DFT results

Task: estimate the r²SCAN with HSE06 band edges result for Mo replacing As (MoAs) in BaZn2(AsO4)2 (space group P21/c, monoclinic) (Wyckoff position 4e (0.45, 0.7, 0.07), at the chemical potential limit most favorable to the defect).
Answer: ΔHf (EF = E_VBM + Eg/2) -0.02 eV

Task: estimate the r²SCAN+rVV10 with HSE06 band edges result for Li replacing Zn (LiZn) in cesium holmium zinc telluride (CsHoZnTe3) (space group Cmcm, orthorhombic) (remark: 4f levels left out).
Answer: (0/-) thermodynamic transition level above the valence band edge 0.04 eV and (0/-) thermodynamic transition level below the conduction band edge 2.03 eV

Q: What does DFT-r2SCAN give for the (111) surface of Zr3In (space group Pm-3m) (ending in Zr3In over Zr3In)?
A: The work function Φ is 4.11 eV.

Q: What does r²SCAN+U+rVV10 give for MnGe3Br8 (space group R-3m, rhombohedral)?
A: The formation energy is -0.72 eV per atom.

Task: estimate the DFT-HSE06 result for the (11-2) facet of CsTa(PO4)2 (space group C2/m, monoclinic) (2 O termination above O, from the bulk band edges).
Answer: E_vac − E_CBM 3.96 eV

Q: What does r²SCAN+rVV10 give for a substitutionally disordered alloy of CdZnS (Cd content 75%) (space group P63mc, hexagonal)?
A: The formation energy is -0.82 eV per atom.

Task: estimate the DD-RSH-CAM result for H in an interstitial position (H(i)) in barium zirconium fluoride (BaZr2F10) (space group C2/c, monoclinic).
Answer: (+/-) thermodynamic transition level above the valence band edge 8.94 eV and (+/-) thermodynamic transition level below the conduction band edge 3.33 eV

Q: What does r²SCAN+U give for the (10-14) facet of chromium borate (space group R-3c, rhombohedral) (O termination above CrBO)?
A: The surface relaxation Δz of the outer O atoms (relative to the slab center, outward positive) is -0.04 Å.